PBEsol run on rocksalt tin selenide(110) surface (space group Fm3̄m), 14.7 Å thick finished: mean nearest-neighbour distance = 2.862 Å, film thickness (nucleus to nucleus) = 12.37 Å, minimum distance between any two atoms = 2.808 Å
PBEsol run on manganese dioxide, (001) film, thickness ≈ 10 Å, Se substituted for the outermost O finished: mean nearest-neighbour distance = 1.918 Å, thickness t measured between outermost atomic centres = 12.06 Å, nearest-neighbour separation between a substitutional atom and the host film = 2.401 Å
PBEsol run on Ni₂Sc₃Mg₂, (110) film, slab thickness of about 11 Å, indexed in the ordered cell, Mg atoms nearest the surface replaced with Li finished: mean nearest-neighbour distance = 2.610 Å, thickness t measured between outermost atomic centres = 10.47 Å, nearest-neighbour separation between a substitutional atom and the host film = 2.613 Å
r²SCAN run on ZnPt₄Hf₂Mg(101̄0) surface (space group R3̄m), 5.2 Å thick finished: mean nearest-neighbour distance = 2.581 Å, film thickness (nucleus to nucleus) = 4.844 Å, minimum distance between any two atoms = 2.492 Å
HSE06 run on Zn₄MgS₄Te(112̄0) surface (space group R3m), 3.9 Å thick finished: mean nearest-neighbour distance = 2.302 Å, film thickness (nucleus to nucleus) = 2.987 Å, minimum distance between any two atoms = 2.254 Å
r²SCAN run on Fe2Zr3Si4 (space group C2/m), (010) surface, 7.8 Å film finished: mean nearest-neighbour distance = 2.446 Å, film thickness (nucleus to nucleus) = 6.193 Å, minimum distance between any two atoms = 2.276 Å
HSE06 run on Cd5S2Te3 (space group Imm2), (100) surface, 4.4 Å film finished: mean nearest-neighbour distance = 2.587 Å, film thickness (nucleus to nucleus) = 3.215 Å, minimum distance between any two atoms = 2.461 Å
HSE06 run on lithium peroxide(001) surface (space group Pnma), 15.4 Å thick finished: mean nearest-neighbour distance = 1.717 Å, film thickness (nucleus to nucleus) = 13.63 Å, minimum distance between any two atoms = 1.464 Å
r²SCAN run on Cu₈Co(001) surface (space group I4/mmm), 3.6 Å thick finished: mean nearest-neighbour distance = 2.468 Å, film thickness (nucleus to nucleus) = 1.723 Å, minimum distance between any two atoms = 2.464 Å
PBEsol run on AlCr, (110) film, thickness ≈ 11 Å, In substituted for the outermost Al (remark: doubtful) finished: mean nearest-neighbour distance = 2.403 Å, thickness t measured between outermost atomic centres = 10.71 Å, nearest-neighbour separation between a substitutional atom and the host film = 2.645 Å
r²SCAN run on CuLa₃(100) surface (space group Pnma), 10.5 Å thick finished: mean nearest-neighbour distance = 2.938 Å, film thickness (nucleus to nucleus) = 9.788 Å, minimum distance between any two atoms = 2.832 Å
HSE06 run on LaMnSbO6 (space group P312), (11-20) surface, 5.1 Å film finished: mean nearest-neighbour distance = 1.879 Å, film thickness (nucleus to nucleus) = 4.661 Å, minimum distance between any two atoms = 1.694 Å
r²SCAN run on Sn₂Sc₂Mg(100) surface (space group P4/mbm), 7.4 Å thick finished: mean nearest-neighbour distance = 2.930 Å, film thickness (nucleus to nucleus) = 6.023 Å, minimum distance between any two atoms = 2.918 Å
PBEsol run on Zn₆Cu₅Pt(001) surface (space group Immm), 17.2 Å thick finished: mean nearest-neighbour distance = 2.536 Å, film thickness (nucleus to nucleus) = 15.38 Å, minimum distance between any two atoms = 2.490 Å
r²SCAN run on ScPd7As2 (space group I4/mmm), (100) surface, 8.0 Å film finished: mean nearest-neighbour distance = 2.530 Å, film thickness (nucleus to nucleus) = 6.180 Å, minimum distance between any two atoms = 2.433 Å
r2SCAN+D3(BJ) run on TiS₂I₂ (space group C2/m), sheet, layer count 3 finished: mean nearest-neighbour distance = 2.434 Å, thickness t measured between outermost atomic centres = 17.58 Å, average layer-to-layer distance = 6.869 Å
PBEsol run on lead sesquioxide, (001) film, thickness ≈ 9 Å, Ge substituted for the outermost Pb finished: mean nearest-neighbour distance = 2.074 Å, thickness t measured between outermost atomic centres = 8.209 Å, nearest-neighbour separation between a substitutional atom and the host film = 1.682 Å
PBEsol run on Ag₆LaSr₂, (10-10) film, approximately 14 Å in thickness, {11-20}-oriented in the parent hexagonal frame, cadmium in place of the outermost silver finished: mean nearest-neighbour distance = 2.926 Å, thickness t measured between outermost atomic centres = 12.07 Å, nearest-neighbour separation between a substitutional atom and the host film = 2.800 Å
r²SCAN run on Ni₄Pt₄CoFe(110) surface (space group P4mm), 5.6 Å thick finished: mean nearest-neighbour distance = 2.524 Å, film thickness (nucleus to nucleus) = 3.968 Å, minimum distance between any two atoms = 2.324 Å
r²SCAN run on bcc vanadium(111) surface, 3.4 Å thick finished: mean nearest-neighbour distance = 2.259 Å, film thickness (nucleus to nucleus) = 2.081 Å, minimum distance between any two atoms = 2.081 Å
r²SCAN run on Sn₄RhLa₂(010) surface (space group Amm2), 11.5 Å thick finished: mean nearest-neighbour distance = 2.853 Å, film thickness (nucleus to nucleus) = 9.915 Å, minimum distance between any two atoms = 2.556 Å
r²SCAN run on CoRh(110) surface (space group I4₁/amd), 9.0 Å thick finished: mean nearest-neighbour distance = 2.491 Å, film thickness (nucleus to nucleus) = 7.544 Å, minimum distance between any two atoms = 2.442 Å
PBEsol run on BiGaPt₂Hf₂, (110) film, thickness ≈ 9 Å, P substituted for the outermost Bi finished: mean nearest-neighbour distance = 2.588 Å, thickness t measured between outermost atomic centres = 6.590 Å, nearest-neighbour separation between a substitutional atom and the host film = 2.597 Å
PBEsol run on ErAu4 (space group I4/m), (110) surface, 9.4 Å film finished: mean nearest-neighbour distance = 2.867 Å, film thickness (nucleus to nucleus) = 8.208 Å, minimum distance between any two atoms = 2.820 Å
PBEsol run on Ti2As, (001) film, about 14 Å thick, with V for the outermost Ti finished: mean nearest-neighbour distance = 2.581 Å, thickness t measured between outermost atomic centres = 11.24 Å, nearest-neighbour separation between a substitutional atom and the host film = 2.570 Å
r²SCAN run on In3AlN4 (space group R-3m), (11-20) surface, 4.8 Å film finished: mean nearest-neighbour distance = 2.167 Å, film thickness (nucleus to nucleus) = 3.327 Å, minimum distance between any two atoms = 1.962 Å
PBEsol run on AlCr₄(110) surface (space group I4/m), 4.5 Å thick (remark: doubtful) finished: mean nearest-neighbour distance = 2.236 Å, film thickness (nucleus to nucleus) = 3.616 Å, minimum distance between any two atoms = 2.151 Å
r²SCAN run on AlGa₂Ni₂(112̄0) surface (space group P3̄m1), 4.0 Å thick finished: mean nearest-neighbour distance = 2.400 Å, film thickness (nucleus to nucleus) = 2.119 Å, minimum distance between any two atoms = 2.396 Å
r²SCAN run on ZnAgYLa(110) surface (space group P4mm), 5.1 Å thick finished: mean nearest-neighbour distance = 2.941 Å, film thickness (nucleus to nucleus) = 2.806 Å, minimum distance between any two atoms = 2.870 Å
r²SCAN run on Pd₄TaMg₃(110) surface (space group P4/mmm), 10.3 Å thick finished: mean nearest-neighbour distance = 2.694 Å, film thickness (nucleus to nucleus) = 8.932 Å, minimum distance between any two atoms = 2.631 Å
r²SCAN run on Pb₈Te(001) surface (space group I4/mmm), 7.5 Å thick finished: mean nearest-neighbour distance = 3.227 Å, film thickness (nucleus to nucleus) = 7.302 Å, minimum distance between any two atoms = 3.144 Å
PBEsol run on InY₅Te₄, (001) film, slab thickness of about 9 Å, indexed in the ordered cell, In atoms nearest the surface replaced with Al finished: mean nearest-neighbour distance = 2.964 Å, thickness t measured between outermost atomic centres = 6.423 Å, nearest-neighbour separation between a substitutional atom and the host film = 2.931 Å